First-principles data

r²SCAN predicts that HfRuIrGa in F-43m has a reflectivity at 450 nm of 41 %, a reflectivity at 550 nm of 52 %, a reflectivity at 633 nm of 53 % and a reflectivity at 650 nm of 53 %.
r²SCAN predicts that PtB in R-3m has a reflectivity at 450 nm of 42 %, a reflectivity at 550 nm of 45 %, a reflectivity at 633 nm of 48 % and a reflectivity at 650 nm of 48 %.
r²SCAN predicts that BaMg₃Ag₂ in C2/m has a reflectivity at 450 nm of 69 %, a reflectivity at 550 nm of 70 %, a reflectivity at 633 nm of 77 % and a reflectivity at 650 nm of 78 %.
r²SCAN gives Rh₂PdSb in P4/mmm a reflectivity at 450 nm of 64 %, a reflectivity at 550 nm of 65 %, a reflectivity at 633 nm of 66 % and a reflectivity at 650 nm of 66 %.
r²SCAN predicts that YbIn2P2 in R-3m has a reflectivity at 450 nm of 41 %, a reflectivity at 550 nm of 34 %, a reflectivity at 633 nm of 31 % and a reflectivity at 650 nm of 31 %.
r2SCAN+rVV10 gives Hg₂TaF₆ in Cmmm a reflectivity at 450 nm of 36 %, a reflectivity at 550 nm of 37 %, a reflectivity at 633 nm of 38 % and a reflectivity at 650 nm of 38 %.
r²SCAN predicts that Nd₂Ni₇P₄ in Pmn2₁ has a reflectivity at 450 nm of 41 %, a reflectivity at 550 nm of 45 %, a reflectivity at 633 nm of 49 % and a reflectivity at 650 nm of 50 %.
r²SCAN gives YRuIrGa2 in I-4m2 a reflectivity at 450 nm of 44 %, a reflectivity at 550 nm of 51 %, a reflectivity at 633 nm of 53 % and a reflectivity at 650 nm of 53 %.
r²SCAN gives In₃GaSn₂ in Cmmm a reflectivity at 450 nm of 83 %, a reflectivity at 550 nm of 83 %, a reflectivity at 633 nm of 82 % and a reflectivity at 650 nm of 82 %.
r²SCAN gives Sc3RuC4 in C2/m a reflectivity at 450 nm of 43 %, a reflectivity at 550 nm of 45 %, a reflectivity at 633 nm of 44 % and a reflectivity at 650 nm of 44 %.
r²SCAN predicts that La8Zn2Sn in C2/m has a reflectivity at 450 nm of 62 %, a reflectivity at 550 nm of 64 %, a reflectivity at 633 nm of 65 % and a reflectivity at 650 nm of 66 %.
r²SCAN predicts that CaPd₄Si₃ in P4/mmm has a reflectivity at 450 nm of 48 %, a reflectivity at 550 nm of 60 %, a reflectivity at 633 nm of 66 % and a reflectivity at 650 nm of 67 %.
r²SCAN gives RhPtZnAl in P4mm a reflectivity at 450 nm of 49 %, a reflectivity at 550 nm of 51 %, a reflectivity at 633 nm of 54 % and a reflectivity at 650 nm of 55 %.
r²SCAN gives TiFe₂Co₅ in I4/mmm a reflectivity at 450 nm of 60 %, a reflectivity at 550 nm of 56 %, a reflectivity at 633 nm of 53 % and a reflectivity at 650 nm of 53 %.
r²SCAN predicts that MoNiPdPt in P4mm has a reflectivity at 450 nm of 66 %, a reflectivity at 550 nm of 65 %, a reflectivity at 633 nm of 65 % and a reflectivity at 650 nm of 66 %.
r²SCAN gives NdRuAsO in P4/nmm a reflectivity at 450 nm of 37 %, a reflectivity at 550 nm of 45 %, a reflectivity at 633 nm of 45 % and a reflectivity at 650 nm of 44 %.
r²SCAN gives Sr₄AgZn₃ in Pmm2 a reflectivity at 450 nm of 55 %, a reflectivity at 550 nm of 67 %, a reflectivity at 633 nm of 68 % and a reflectivity at 650 nm of 70 %.
r²SCAN predicts that SrPd2Ag10 in Fmmm has a reflectivity at 450 nm of 54 %, a reflectivity at 550 nm of 66 %, a reflectivity at 633 nm of 74 % and a reflectivity at 650 nm of 75 %.
r²SCAN gives Zr₅Ru₆Al in Immm a reflectivity at 450 nm of 50 %, a reflectivity at 550 nm of 49 %, a reflectivity at 633 nm of 51 % and a reflectivity at 650 nm of 51 %.
r²SCAN gives La2Pd12Si7 in P-3 a reflectivity at 450 nm of 47 %, a reflectivity at 550 nm of 50 %, a reflectivity at 633 nm of 54 % and a reflectivity at 650 nm of 55 %.
r²SCAN gives Zr₂RhAu in Amm2 a reflectivity at 450 nm of 49 %, a reflectivity at 550 nm of 50 %, a reflectivity at 633 nm of 54 % and a reflectivity at 650 nm of 54 %.
r²SCAN gives La2YPd4Sn3 in P-4m2 a reflectivity at 450 nm of 38 %, a reflectivity at 550 nm of 45 %, a reflectivity at 633 nm of 50 % and a reflectivity at 650 nm of 52 %.
r²SCAN predicts that MgCuGa in Imma has a reflectivity at 450 nm of 70 %, a reflectivity at 550 nm of 73 %, a reflectivity at 633 nm of 75 % and a reflectivity at 650 nm of 75 %.
r²SCAN gives ZrTiIr in Pnma a reflectivity at 450 nm of 45 %, a reflectivity at 550 nm of 48 %, a reflectivity at 633 nm of 53 % and a reflectivity at 650 nm of 52 %.